{"formula": "hydrolytic cleavage of the titanium–oxygen bond of the TiO2 model compound TiF3-OTi(OH)3 by H2O in an aqueous medium", "case": "3 further explicit waters, in pure water, hydrolysis", "xc": "ωB97M-V/SMD//B3LYP-D4", "remark": "this method missed its lab check; the metal has fewer neighbors than in many solids, so may react far more easily than its film; the metal may hold too few waters; ωB97M-V's barriers on metals are below measured ones; forms with a further bridge, which can be much lower, were left out", "gas-phase electronic part of the Gibbs energy barrier at 25 °C [kJ/mol]": 63.2, "continuum solvation part of the Gibbs energy barrier at 25 °C [kJ/mol]": -12.8, "zero-point part of the Gibbs energy barrier at 25 °C [kJ/mol]": -4.5, "thermal enthalpy part of the Gibbs energy barrier at 25 °C [kJ/mol]": -2.8, "entropic (-TΔS) part of the Gibbs energy barrier at 25 °C [kJ/mol]": 5.4}
{"formula": "aqueous Ga(OH)2(H2O)-PH2 + H3PO4 reaction (Ga–P cleavage, GaP cluster model)", "case": "6 further explicit waters, etchant at 1 mol/L, a path on which the metal first binds the new group", "xc": "ωB97M-V/SMD//B3LYP-D4", "remark": "this method missed its lab check; the metal has fewer neighbors than in many solids, so may react far more easily than its film; the metal may hold too few waters; ωB97M-V's barriers on metals are below measured ones", "gas-phase electronic part of the Gibbs energy barrier at 25 °C [kJ/mol]": 114.9, "continuum solvation part of the Gibbs energy barrier at 25 °C [kJ/mol]": -39.3, "zero-point part of the Gibbs energy barrier at 25 °C [kJ/mol]": -11.7, "thermal enthalpy part of the Gibbs energy barrier at 25 °C [kJ/mol]": -2.8, "entropic (-TΔS) part of the Gibbs energy barrier at 25 °C [kJ/mol]": 7.9}
{"formula": "Si–N bond scission by aqueous HF/HCl in the SiN_x model cluster Si(OH)3-NHSi(OH)3", "case": "3 further explicit waters, etchant at 1 mol/L, its parts already together, associative path", "xc": "ωB97M-V/SMD//B3LYP-D4", "remark": "this method missed its lab check; ωB97M-V's Si-N barriers are far below those from measured etch rates", "gas-phase electronic part of the Gibbs energy barrier at 25 °C [kJ/mol]": -25.8, "continuum solvation part of the Gibbs energy barrier at 25 °C [kJ/mol]": 43.1, "zero-point part of the Gibbs energy barrier at 25 °C [kJ/mol]": -4.3, "thermal enthalpy part of the Gibbs energy barrier at 25 °C [kJ/mol]": -2.0, "entropic (-TΔS) part of the Gibbs energy barrier at 25 °C [kJ/mol]": 3.8}
{"formula": "the aqueous oxidation of the Si-Ge bond of SiH2-Ge on an edge of a ten-atom cage cut from silicon and capped with H, as on a (100) face, with Si elsewhere (a cluster model of SiGe) by peracetic acid", "case": "3 further explicit waters, etchant at 1 mol/L, one-step oxidation", "xc": "ωB97M-V/SMD//B3LYP-D4", "remark": "this method missed its lab check; a structure keeps a stray imaginary mode; ωB97M-V's barriers for Ge and SiGe are far above those from measured etch rates", "gas-phase electronic part of the Gibbs energy barrier at 25 °C [kJ/mol]": 136.3, "continuum solvation part of the Gibbs energy barrier at 25 °C [kJ/mol]": -68.6, "zero-point part of the Gibbs energy barrier at 25 °C [kJ/mol]": -2.7, "thermal enthalpy part of the Gibbs energy barrier at 25 °C [kJ/mol]": 3.7, "entropic (-TΔS) part of the Gibbs energy barrier at 25 °C [kJ/mol]": 47.8}
{"formula": "HF-mediated Si–N bond cleavage in the Si(NH2)2(OH)-NHSiH3 cluster model of SiN_x in water", "case": "1 further explicit water, etchant at 1 mol/L, associative path", "xc": "ωB97M-V/SMD//B3LYP-D4", "remark": "this method missed its lab check; probably overstates the barrier, as another protonated group would leave first; ωB97M-V's Si-N barriers are far below those from measured etch rates", "gas-phase electronic part of the Gibbs energy barrier at 25 °C [kJ/mol]": 84.0, "continuum solvation part of the Gibbs energy barrier at 25 °C [kJ/mol]": -5.9, "zero-point part of the Gibbs energy barrier at 25 °C [kJ/mol]": -7.1, "thermal enthalpy part of the Gibbs energy barrier at 25 °C [kJ/mol]": -4.5, "entropic (-TΔS) part of the Gibbs energy barrier at 25 °C [kJ/mol]": 10.3}
{"formula": "HF2⁻-induced splitting of the Si–Si linkage in SiHF2-SiH3 (a molecular model of silicon) in water with NH4⁺ present", "case": "3 further explicit waters, etchant at 1 mol/L, its parts already together, associative path", "xc": "ωB97M-V/SMD//B3LYP-D4", "remark": "this method missed its lab check", "gas-phase electronic part of the Gibbs energy barrier at 25 °C [kJ/mol]": 217.1, "continuum solvation part of the Gibbs energy barrier at 25 °C [kJ/mol]": -159.0, "zero-point part of the Gibbs energy barrier at 25 °C [kJ/mol]": 0.9, "thermal enthalpy part of the Gibbs energy barrier at 25 °C [kJ/mol]": -2.1, "entropic (-TΔS) part of the Gibbs energy barrier at 25 °C [kJ/mol]": 4.5}
{"formula": "HCl-induced Ge–N bond rupture in the oxidized germanium nitride surface model GeF3-NHGe(OH)3 under aqueous conditions", "case": "3 further explicit waters, etchant at 1 mol/L, its parts already together, associative path", "xc": "ωB97M-V/SMD//B3LYP-D4", "remark": "this method missed its lab check; rough, as its top isn't a saddle", "gas-phase electronic part of the Gibbs energy barrier at 25 °C [kJ/mol]": 2.0, "continuum solvation part of the Gibbs energy barrier at 25 °C [kJ/mol]": 55.6, "zero-point part of the Gibbs energy barrier at 25 °C [kJ/mol]": -6.8, "thermal enthalpy part of the Gibbs energy barrier at 25 °C [kJ/mol]": -2.3, "entropic (-TΔS) part of the Gibbs energy barrier at 25 °C [kJ/mol]": 3.5}
{"formula": "acid hydrolysis of the Nb–N bond by aqueous H3O⁺ in the NbO(OH)2-NHNbO(OH)2 cluster model of an oxidized niobium nitride surface", "case": "3 further explicit waters, etchant at 1 mol/L, hydrolysis", "xc": "ωB97M-V/SMD//B3LYP-D4", "remark": "this method missed its lab check; the metal has fewer neighbors than in many solids, so may react far more easily than its film; the metal may hold too few waters; ωB97M-V's barriers on metals are below measured ones; forms with a further bridge, which can be much lower, were left out", "gas-phase electronic part of the Gibbs energy barrier at 25 °C [kJ/mol]": 4.3, "continuum solvation part of the Gibbs energy barrier at 25 °C [kJ/mol]": 35.6, "zero-point part of the Gibbs energy barrier at 25 °C [kJ/mol]": -11.1, "thermal enthalpy part of the Gibbs energy barrier at 25 °C [kJ/mol]": 2.4, "entropic (-TΔS) part of the Gibbs energy barrier at 25 °C [kJ/mol]": -6.8}
{"formula": "the aqueous oxidation of the Si-Ge bond of SiH(OH)2-GeH3 (a cluster model of SiGe) by H2O2 with F⁻", "case": "3 further explicit waters, etchant at 1 mol/L, its parts already together, multistep oxidation", "xc": "ωB97M-V/SMD//B3LYP-D4", "remark": "this method missed its lab check; ωB97M-V's barriers for Ge and SiGe are far above those from measured etch rates", "gas-phase electronic part of the Gibbs energy barrier at 25 °C [kJ/mol]": 88.1, "continuum solvation part of the Gibbs energy barrier at 25 °C [kJ/mol]": -31.9, "zero-point part of the Gibbs energy barrier at 25 °C [kJ/mol]": -6.2, "thermal enthalpy part of the Gibbs energy barrier at 25 °C [kJ/mol]": 1.3, "entropic (-TΔS) part of the Gibbs energy barrier at 25 °C [kJ/mol]": -0.3}
{"formula": "Ge cluster model GeH2(OH)-GeH3 undergoing Ge-Ge oxidation by ClO⁻ in water", "case": "3 further explicit waters, etchant at 1 mol/L, multistep oxidation", "xc": "ωB97M-V/SMD//B3LYP-D4", "remark": "this method missed its lab check; only the oxidant's O transfer was searched, and its Cl transfer may be much faster; ωB97M-V's barriers for Ge and SiGe are far above those from measured etch rates", "gas-phase electronic part of the Gibbs energy barrier at 25 °C [kJ/mol]": -26.7, "continuum solvation part of the Gibbs energy barrier at 25 °C [kJ/mol]": 52.4, "zero-point part of the Gibbs energy barrier at 25 °C [kJ/mol]": 10.6, "thermal enthalpy part of the Gibbs energy barrier at 25 °C [kJ/mol]": -2.8, "entropic (-TΔS) part of the Gibbs energy barrier at 25 °C [kJ/mol]": 61.4}
{"formula": "aqueous-phase Si-O bond breaking of the silylated oxide or low-k film cluster model Si(C2H5)(CH3)2-OSiH3 by F⁻", "case": "3 further explicit waters, etchant at 1 mol/L, associative path", "xc": "ωB97M-V/SMD//B3LYP-D4", "remark": "this method missed its lab check", "gas-phase electronic part of the Gibbs energy barrier at 25 °C [kJ/mol]": -30.1, "continuum solvation part of the Gibbs energy barrier at 25 °C [kJ/mol]": 46.4, "zero-point part of the Gibbs energy barrier at 25 °C [kJ/mol]": 12.1, "thermal enthalpy part of the Gibbs energy barrier at 25 °C [kJ/mol]": -3.2, "entropic (-TΔS) part of the Gibbs energy barrier at 25 °C [kJ/mol]": 63.7}
{"formula": "the aqueous cleavage of the Si-O bond of SiF3-OSi(OH)F2 (a cluster model of SiO2) by water (helped by H3PO4)", "case": "3 further explicit waters, etchant at 1 mol/L, associative path", "xc": "ωB97M-V/SMD//B3LYP-D4", "remark": "this method missed its lab check; a lower path may exist", "gas-phase electronic part of the Gibbs energy barrier at 25 °C [kJ/mol]": 43.1, "continuum solvation part of the Gibbs energy barrier at 25 °C [kJ/mol]": 1.9, "zero-point part of the Gibbs energy barrier at 25 °C [kJ/mol]": 2.3, "thermal enthalpy part of the Gibbs energy barrier at 25 °C [kJ/mol]": -3.1, "entropic (-TΔS) part of the Gibbs energy barrier at 25 °C [kJ/mol]": 5.9}
{"formula": "reaction in water in which the ClO⁻ anion oxidizes the Ge–H bond of the Ge cluster model GeH2(GeH3)-H", "case": "3 further explicit waters, etchant at 1 mol/L, one-step oxidation", "xc": "ωB97M-V/SMD//B3LYP-D4", "remark": "this method missed its lab check; B3LYP-D4 and ωB97M-V disagree, so the saddle may be misplaced; only the oxidant's O transfer was searched, and its Cl transfer may be much faster; ωB97M-V's barriers for Ge and SiGe are far above those from measured etch rates", "gas-phase electronic part of the Gibbs energy barrier at 25 °C [kJ/mol]": 77.2, "continuum solvation part of the Gibbs energy barrier at 25 °C [kJ/mol]": -2.5, "zero-point part of the Gibbs energy barrier at 25 °C [kJ/mol]": 3.6, "thermal enthalpy part of the Gibbs energy barrier at 25 °C [kJ/mol]": -2.5, "entropic (-TΔS) part of the Gibbs energy barrier at 25 °C [kJ/mol]": 58.0}
{"formula": "the aqueous cleavage of the Ge-O bond of Ge(OH)-OGeOH (a cluster model of GeO) by HF with H3O⁺", "case": "3 further explicit waters, etchant at 1 mol/L, its parts already together, associative path", "xc": "ωB97M-V/SMD//B3LYP-D4", "remark": "this method missed its lab check", "gas-phase electronic part of the Gibbs energy barrier at 25 °C [kJ/mol]": 49.1, "continuum solvation part of the Gibbs energy barrier at 25 °C [kJ/mol]": -22.0, "zero-point part of the Gibbs energy barrier at 25 °C [kJ/mol]": -3.1, "thermal enthalpy part of the Gibbs energy barrier at 25 °C [kJ/mol]": 2.3, "entropic (-TΔS) part of the Gibbs energy barrier at 25 °C [kJ/mol]": -4.3}
{"formula": "aqueous Si-Si bond oxidation reaction SiH2(SiH3)-SiH3 + H2O2 (cluster model of silicon)", "case": "1 further explicit water, etchant at 1 mol/L, multistep oxidation", "xc": "ωB97M-V/SMD//B3LYP-D4", "remark": "this method missed its lab check", "gas-phase electronic part of the Gibbs energy barrier at 25 °C [kJ/mol]": 123.8, "continuum solvation part of the Gibbs energy barrier at 25 °C [kJ/mol]": -38.4, "zero-point part of the Gibbs energy barrier at 25 °C [kJ/mol]": 2.7, "thermal enthalpy part of the Gibbs energy barrier at 25 °C [kJ/mol]": -2.6, "entropic (-TΔS) part of the Gibbs energy barrier at 25 °C [kJ/mol]": 51.6}
{"formula": "the aqueous cleavage of the Zr-O bond of Zr(OH)F2-OZr(OH)3 (a cluster model of ZrO2) by acid hydrolysis with H3O⁺", "case": "3 further explicit waters, etchant at 1 mol/L, hydrolysis", "xc": "ωB97M-V/SMD//B3LYP-D4", "remark": "this method missed its lab check; the metal has fewer neighbors than in many solids, so may react far more easily than its film; the metal may hold too few waters; ωB97M-V's barriers on metals are below measured ones; forms with a further bridge, which can be much lower, were left out", "gas-phase electronic part of the Gibbs energy barrier at 25 °C [kJ/mol]": 16.5, "continuum solvation part of the Gibbs energy barrier at 25 °C [kJ/mol]": 45.5, "zero-point part of the Gibbs energy barrier at 25 °C [kJ/mol]": -6.3, "thermal enthalpy part of the Gibbs energy barrier at 25 °C [kJ/mol]": -2.1, "entropic (-TΔS) part of the Gibbs energy barrier at 25 °C [kJ/mol]": 3.5}
{"formula": "aqueous Si-Ge scission with the HF/H3O⁺ pair as the etchant (SiH2(OH)-GeH3 cluster for SiGe)", "case": "3 further explicit waters, etchant at 1 mol/L, its parts already together, associative path", "xc": "ωB97M-V/SMD//B3LYP-D4", "remark": "this method missed its lab check; ωB97M-V's barriers for Ge and SiGe are far above those from measured etch rates", "gas-phase electronic part of the Gibbs energy barrier at 25 °C [kJ/mol]": 176.6, "continuum solvation part of the Gibbs energy barrier at 25 °C [kJ/mol]": -149.9, "zero-point part of the Gibbs energy barrier at 25 °C [kJ/mol]": 9.9, "thermal enthalpy part of the Gibbs energy barrier at 25 °C [kJ/mol]": 1.3, "entropic (-TΔS) part of the Gibbs energy barrier at 25 °C [kJ/mol]": 45.9}
{"formula": "Si–Si bond-breaking reaction between water and Si(OH)3-Si(SiH3)2GeH3 (a cluster representing SiGe) under aqueous conditions", "case": "3 further explicit waters, in pure water, associative path", "xc": "ωB97M-V/SMD//B3LYP-D4", "remark": "this method missed its lab check", "gas-phase electronic part of the Gibbs energy barrier at 25 °C [kJ/mol]": 88.4, "continuum solvation part of the Gibbs energy barrier at 25 °C [kJ/mol]": -52.3, "zero-point part of the Gibbs energy barrier at 25 °C [kJ/mol]": -11.5, "thermal enthalpy part of the Gibbs energy barrier at 25 °C [kJ/mol]": -0.5, "entropic (-TΔS) part of the Gibbs energy barrier at 25 °C [kJ/mol]": 46.2}
{"formula": "the aqueous cleavage of the Si-Si bond of Si(SiH3)(OH)2-SiH3 (a cluster model of silicon) by HF2⁻", "case": "6 further explicit waters, etchant at 1 mol/L, associative path", "xc": "ωB97M-V/SMD//B3LYP-D4", "remark": "this method missed its lab check", "gas-phase electronic part of the Gibbs energy barrier at 25 °C [kJ/mol]": -21.4, "continuum solvation part of the Gibbs energy barrier at 25 °C [kJ/mol]": 19.1, "zero-point part of the Gibbs energy barrier at 25 °C [kJ/mol]": 4.0, "thermal enthalpy part of the Gibbs energy barrier at 25 °C [kJ/mol]": -1.2, "entropic (-TΔS) part of the Gibbs energy barrier at 25 °C [kJ/mol]": 56.6}
{"formula": "the aqueous cleavage of the Si-Sb bond of SiH2(OH)-SbH2 (a cluster model of antimony-doped silicon) by NH2O⁻", "case": "3 further explicit waters, etchant at 1 mol/L, associative path", "xc": "ωB97M-V/SMD//B3LYP-D4", "remark": "this method missed its lab check", "gas-phase electronic part of the Gibbs energy barrier at 25 °C [kJ/mol]": 9.2, "continuum solvation part of the Gibbs energy barrier at 25 °C [kJ/mol]": 16.6, "zero-point part of the Gibbs energy barrier at 25 °C [kJ/mol]": 1.5, "thermal enthalpy part of the Gibbs energy barrier at 25 °C [kJ/mol]": -5.6, "entropic (-TΔS) part of the Gibbs energy barrier at 25 °C [kJ/mol]": 13.7}
{"formula": "the aqueous cleavage of the Si-Ge bond of Si(GeH3)(OH)2-GeH3 (a cluster model of SiGe) by HF", "case": "2 further explicit waters, etchant at 1 mol/L, associative path", "xc": "ωB97M-V/SMD//B3LYP-D4", "remark": "this method missed its lab check; ωB97M-V's barriers for Ge and SiGe are far above those from measured etch rates", "gas-phase electronic part of the Gibbs energy barrier at 25 °C [kJ/mol]": 29.8, "continuum solvation part of the Gibbs energy barrier at 25 °C [kJ/mol]": -26.3, "zero-point part of the Gibbs energy barrier at 25 °C [kJ/mol]": 7.9, "thermal enthalpy part of the Gibbs energy barrier at 25 °C [kJ/mol]": -3.1, "entropic (-TΔS) part of the Gibbs energy barrier at 25 °C [kJ/mol]": 55.6}
{"formula": "aqueous-phase oxidation of Ge(OH)F2-SiH3 (a cluster representing SiGe) at the Ge-Si bond by the HO2⁻ ion", "case": "3 further explicit waters, etchant at 1 mol/L, multistep oxidation", "xc": "ωB97M-V/SMD//B3LYP-D4", "remark": "this method missed its lab check; ωB97M-V's barriers for Ge and SiGe are far above those from measured etch rates", "gas-phase electronic part of the Gibbs energy barrier at 25 °C [kJ/mol]": 127.9, "continuum solvation part of the Gibbs energy barrier at 25 °C [kJ/mol]": -34.1, "zero-point part of the Gibbs energy barrier at 25 °C [kJ/mol]": -8.8, "thermal enthalpy part of the Gibbs energy barrier at 25 °C [kJ/mol]": 1.3, "entropic (-TΔS) part of the Gibbs energy barrier at 25 °C [kJ/mol]": -1.8}
{"formula": "aqueous cleavage of the Si-H bond of Si(OSiH3)3-H (a cluster model of silicon's native oxide) by water (helped by ethylenediamine)", "case": "3 further explicit waters, etchant at 1 mol/L, associative path", "xc": "ωB97M-V/SMD//B3LYP-D4", "remark": "this method missed its lab check", "gas-phase electronic part of the Gibbs energy barrier at 25 °C [kJ/mol]": -9.8, "continuum solvation part of the Gibbs energy barrier at 25 °C [kJ/mol]": 15.6, "zero-point part of the Gibbs energy barrier at 25 °C [kJ/mol]": -4.3, "thermal enthalpy part of the Gibbs energy barrier at 25 °C [kJ/mol]": -2.1}
{"formula": "Si–N bond-breaking reaction of Si(OH)F2-NHSiH3 (a cluster representing silicon nitride) with F⁻ and NH4⁺ in water", "case": "3 further explicit waters, etchant at 1 mol/L, its parts already together, associative path", "xc": "ωB97M-V/SMD//B3LYP-D4", "remark": "this method missed its lab check; ωB97M-V's Si-N barriers are far below those from measured etch rates", "gas-phase electronic part of the Gibbs energy barrier at 25 °C [kJ/mol]": 29.2, "continuum solvation part of the Gibbs energy barrier at 25 °C [kJ/mol]": 31.9, "zero-point part of the Gibbs energy barrier at 25 °C [kJ/mol]": -14.4, "thermal enthalpy part of the Gibbs energy barrier at 25 °C [kJ/mol]": -2.2, "entropic (-TΔS) part of the Gibbs energy barrier at 25 °C [kJ/mol]": 4.0}
{"formula": "Ge cluster model Ge(OH)3-GeH3 undergoing Ge-Ge oxidation by ClO⁻ in water", "case": "3 further explicit waters, etchant at 1 mol/L, one-step oxidation", "xc": "ωB97M-V/SMD//B3LYP-D4", "remark": "this method missed its lab check; only the oxidant's O transfer was searched, and its Cl transfer may be much faster; ωB97M-V's barriers for Ge and SiGe are far above those from measured etch rates", "gas-phase electronic part of the Gibbs energy barrier at 25 °C [kJ/mol]": -69.9, "continuum solvation part of the Gibbs energy barrier at 25 °C [kJ/mol]": 74.5, "zero-point part of the Gibbs energy barrier at 25 °C [kJ/mol]": 12.7, "thermal enthalpy part of the Gibbs energy barrier at 25 °C [kJ/mol]": -4.0, "entropic (-TΔS) part of the Gibbs energy barrier at 25 °C [kJ/mol]": 67.1}
{"formula": "neutral hydrolysis of the Si–C bond of the SiC or SiCO model cluster Si(OH)3-CH2SiH3 in water", "case": "6 further explicit waters, in pure water, associative path", "xc": "ωB97M-V/SMD//B3LYP-D4", "remark": "this method missed its lab check", "gas-phase electronic part of the Gibbs energy barrier at 25 °C [kJ/mol]": 100.5, "continuum solvation part of the Gibbs energy barrier at 25 °C [kJ/mol]": 14.4, "zero-point part of the Gibbs energy barrier at 25 °C [kJ/mol]": 7.4, "thermal enthalpy part of the Gibbs energy barrier at 25 °C [kJ/mol]": -5.6, "entropic (-TΔS) part of the Gibbs energy barrier at 25 °C [kJ/mol]": 60.1}
{"formula": "the aqueous cleavage of the Si-O bond of SiF3-OSi(NH2)3 (a cluster model of silicon oxynitride) by H3PO4", "case": "3 further explicit waters, etchant at 1 mol/L, associative path", "xc": "ωB97M-V/SMD//B3LYP-D4", "remark": "this method missed its lab check", "gas-phase electronic part of the Gibbs energy barrier at 25 °C [kJ/mol]": 67.7, "continuum solvation part of the Gibbs energy barrier at 25 °C [kJ/mol]": -46.7, "zero-point part of the Gibbs energy barrier at 25 °C [kJ/mol]": 3.0, "thermal enthalpy part of the Gibbs energy barrier at 25 °C [kJ/mol]": -2.7, "entropic (-TΔS) part of the Gibbs energy barrier at 25 °C [kJ/mol]": 4.4}
{"formula": "aqueous H3PO4 attack on the In-O bond joining In(OH)2(H2O) and OGa(OH)2(H2O) in a cluster model of an In/Ga/Zn/Sn oxide like IGZO or ITO", "case": "3 further explicit waters, etchant at 1 mol/L, a path on which the metal first binds the new group", "xc": "ωB97M-V/SMD//B3LYP-D4", "remark": "this method missed its lab check; the metal has fewer neighbors than in many solids, so may react far more easily than its film; the metal may hold too few waters; ωB97M-V's barriers on metals are below measured ones; forms with a further bridge, which can be much lower, were left out", "gas-phase electronic part of the Gibbs energy barrier at 25 °C [kJ/mol]": 81.9, "continuum solvation part of the Gibbs energy barrier at 25 °C [kJ/mol]": -36.5, "zero-point part of the Gibbs energy barrier at 25 °C [kJ/mol]": -4.6, "thermal enthalpy part of the Gibbs energy barrier at 25 °C [kJ/mol]": -2.6, "entropic (-TΔS) part of the Gibbs energy barrier at 25 °C [kJ/mol]": 5.5}
{"formula": "Ge-Ge bond cleavage in Ge(GeH3)(OH)2-GeH3 (a cluster model of germanium) by HF2⁻ in aqueous solution", "case": "4 further explicit waters, etchant at 1 mol/L, associative path", "xc": "ωB97M-V/SMD//B3LYP-D4", "remark": "this method missed its lab check; ωB97M-V's barriers for Ge and SiGe are far above those from measured etch rates", "gas-phase electronic part of the Gibbs energy barrier at 25 °C [kJ/mol]": -16.0, "continuum solvation part of the Gibbs energy barrier at 25 °C [kJ/mol]": 74.7, "zero-point part of the Gibbs energy barrier at 25 °C [kJ/mol]": 0.3, "thermal enthalpy part of the Gibbs energy barrier at 25 °C [kJ/mol]": -4.1, "entropic (-TΔS) part of the Gibbs energy barrier at 25 °C [kJ/mol]": 63.3}
{"formula": "aqueous oxidation of the Si-Ge bond of Si(OH)2-Ge on an edge of a ten-atom cage cut from silicon and capped with H, as on a (100) face, with Si elsewhere (a cluster model of SiGe) by HO2⁻", "case": "3 further explicit waters, etchant at 1 mol/L, multistep oxidation", "xc": "ωB97M-V/SMD//B3LYP-D4", "remark": "this method missed its lab check; ωB97M-V's barriers for Ge and SiGe are far above those from measured etch rates", "gas-phase electronic part of the Gibbs energy barrier at 25 °C [kJ/mol]": 18.2, "continuum solvation part of the Gibbs energy barrier at 25 °C [kJ/mol]": 22.9, "zero-point part of the Gibbs energy barrier at 25 °C [kJ/mol]": -2.6, "thermal enthalpy part of the Gibbs energy barrier at 25 °C [kJ/mol]": -1.9, "entropic (-TΔS) part of the Gibbs energy barrier at 25 °C [kJ/mol]": 3.9}